amorphous Zr2Al2O7, one Ne atom, at one cell's lowest site, centred 2.55 Å from the nearest atom of the undisturbed glass, closest contact Ne to O 2.59 Å, at rest by r²SCAN+rVV10 (remark: a learned potential made the glass) → guest harm. vib. freq. (highest, glass fixed) 200 cm⁻¹, guest harm. vib. freq. (2nd highest, glass fixed) 170 cm⁻¹, guest harm. vib. freq. (3rd highest, glass fixed) 140 cm⁻¹
amorphous Al2SiO5, one Kr atom, at one cell's lowest site, centred 2.47 Å from the nearest atom of the undisturbed glass, closest contact Kr to O 2.85 Å, at rest by r²SCAN+rVV10 (remark: a learned potential made the glass; bonds of the glass change; counted from a lower form of the glass) → guest harm. vib. freq. (highest, glass fixed) 170 cm⁻¹, guest harm. vib. freq. (2nd highest, glass fixed) 110 cm⁻¹, guest harm. vib. freq. (3rd highest, glass fixed) 80 cm⁻¹
x = 1.75 composition of a-SiOₓ modeled by Si40O70, one He atom, guest stationary in the most stable position of one cell, its centre 3.08 Å from the nearest atom of the empty glass, nearest guest–host pair He–O at 3.10 Å by r²SCAN+rVV10 (remark: the glass is a bond-switching model) → guest harm. vib. freq. (highest, glass fixed) 90 cm⁻¹
Si-rich a-SiN:H with 13 at.% H (Si52N56H16 model), one NH3 molecule, TS geometry at one supercell's bottleneck, centred 1.72 Å from the nearest atom of the empty host, with a closest N–Si contact of 1.77 Å by r²SCAN+rVV10 (remark: the glass is a bond-switching model; bonds of the glass change; for the intact gas, which may also react with the glass; the gas reacts beyond the saddle; a lower path may be missing) → 7th highest harmonic normal-mode frequency of the gas species with the glass network fixed 950 cm⁻¹, 8th highest harmonic normal-mode frequency of the gas species with the glass network fixed 820 cm⁻¹, 9th highest harmonic normal-mode frequency of the gas species with the glass network fixed 730 cm⁻¹, 10th highest harmonic normal-mode frequency of the gas species with the glass network fixed 550 cm⁻¹, 11th highest harmonic normal-mode frequency of the gas species with the glass network fixed 380 cm⁻¹
amorphous-phase Hf2Si2O5N2, one H2 molecule, guest stationary in the most stable position of one cell, its centre 2.54 Å from the nearest atom of the empty glass, nearest guest–host pair H–N at 2.41 Å by r²SCAN+rVV10 (remark: a learned potential made the glass) → guest harm. vib. freq. (highest, glass fixed) 4190 cm⁻¹, guest harm. vib. freq. (2nd highest, glass fixed) 710 cm⁻¹, guest harm. vib. freq. (3rd highest, glass fixed) 500 cm⁻¹, 4th highest harmonic normal-mode frequency of the gas species with the glass network fixed 430 cm⁻¹, 5th highest harmonic normal-mode frequency of the gas species with the glass network fixed 340 cm⁻¹, 6th highest harmonic normal-mode frequency of the gas species with the glass network fixed 200 cm⁻¹
amorphous-phase MgAl2O4, one triplet O2 molecule, guest stationary in the most stable position of one cell, its centre 1.63 Å from the nearest atom of the empty glass, nearest guest–host pair O–Mg at 2.37 Å by r²SCAN+rVV10 (remark: a learned potential made the glass; bonds of the glass change; the search can miss sites where the gas takes an electron or reacts) → guest harm. vib. freq. (highest, glass fixed) 1500 cm⁻¹, guest harm. vib. freq. (2nd highest, glass fixed) 230 cm⁻¹, guest harm. vib. freq. (3rd highest, glass fixed) 210 cm⁻¹, 4th highest harmonic normal-mode frequency of the gas species with the glass network fixed 160 cm⁻¹, 5th highest harmonic normal-mode frequency of the gas species with the glass network fixed 120 cm⁻¹, 6th highest harmonic normal-mode frequency of the gas species with the glass network fixed 50 cm⁻¹
amorphous-phase InGaZnO4, one Ar atom, guest stationary in the most stable position of one cell, its centre 2.09 Å from the nearest atom of the empty glass, nearest guest–host pair Ar–Zn at 2.49 Å by r²SCAN+rVV10 (remark: a learned potential made the glass; bonds of the glass change) → guest harm. vib. freq. (highest, glass fixed) 220 cm⁻¹, guest harm. vib. freq. (2nd highest, glass fixed) 180 cm⁻¹, guest harm. vib. freq. (3rd highest, glass fixed) 120 cm⁻¹
amorphous SiO2 of ordinary density, built by bond switching, one Xe atom, at one cell's bottleneck, in a ring of 8 Si and 8 O atoms, centred 2.06 Å from the nearest atom of the undisturbed glass, closest contact Xe to O 2.81 Å, at the transition state by r²SCAN+rVV10 (remark: the glass is a bond-switching model) → guest harm. vib. freq. (highest, glass fixed) 160 cm⁻¹, guest harm. vib. freq. (2nd highest, glass fixed) 80 cm⁻¹
x = 1.5 composition of a-SiOₓ modeled by Si44O66, one Ar atom, at one cell's bottleneck, in a ring of 10 Si and 9 O atoms, centred 2.53 Å from the nearest atom of the undisturbed glass, closest contact Ar to O 2.73 Å, at the transition state by r²SCAN+rVV10 (remark: the glass is a bond-switching model) → guest harm. vib. freq. (highest, glass fixed) 160 cm⁻¹, guest harm. vib. freq. (2nd highest, glass fixed) 150 cm⁻¹
borosilicate glass with four B to 15 Si (modelled as Si30B8O72), one triplet O2 molecule, at one cell's bottleneck, in a ring of 7 Si, 3 B and 10 O atoms, centred 2.49 Å from the nearest atom of the undisturbed glass, closest contact O to O 2.65 Å, at the transition state by r²SCAN+rVV10 (remark: the glass is a bond-switching model; the search can miss sites where the gas takes an electron or reacts) → guest harm. vib. freq. (highest, glass fixed) 1620 cm⁻¹, guest harm. vib. freq. (2nd highest, glass fixed) 230 cm⁻¹, guest harm. vib. freq. (3rd highest, glass fixed) 180 cm⁻¹, 4th highest harmonic normal-mode frequency of the gas species with the glass network fixed 100 cm⁻¹, 5th highest harmonic normal-mode frequency of the gas species with the glass network fixed 80 cm⁻¹
amorphous-phase GeS2, one triplet O2 molecule, guest stationary in the most stable position of one cell, its centre 3.28 Å from the nearest atom of the empty glass, nearest guest–host pair O–S at 3.15 Å by r²SCAN+rVV10 (remark: a learned potential made the glass; the search can miss sites where the gas takes an electron or reacts) → guest harm. vib. freq. (highest, glass fixed) 1620 cm⁻¹, guest harm. vib. freq. (2nd highest, glass fixed) 100 cm⁻¹, guest harm. vib. freq. (3rd highest, glass fixed) 90 cm⁻¹, 4th highest harmonic normal-mode frequency of the gas species with the glass network fixed 60 cm⁻¹, 5th highest harmonic normal-mode frequency of the gas species with the glass network fixed 50 cm⁻¹, 6th highest harmonic normal-mode frequency of the gas species with the glass network fixed 40 cm⁻¹
amorphous-phase GeSe2, one HCl molecule, guest stationary in the most stable position of one cell, its centre 3.39 Å from the nearest atom of the empty glass, nearest guest–host pair H–Se at 2.34 Å by r²SCAN+rVV10 (remark: a learned potential made the glass) → guest harm. vib. freq. (highest, glass fixed) 2380 cm⁻¹, guest harm. vib. freq. (2nd highest, glass fixed) 490 cm⁻¹, guest harm. vib. freq. (3rd highest, glass fixed) 440 cm⁻¹, 4th highest harmonic normal-mode frequency of the gas species with the glass network fixed 110 cm⁻¹, 5th highest harmonic normal-mode frequency of the gas species with the glass network fixed 80 cm⁻¹, 6th highest harmonic normal-mode frequency of the gas species with the glass network fixed 40 cm⁻¹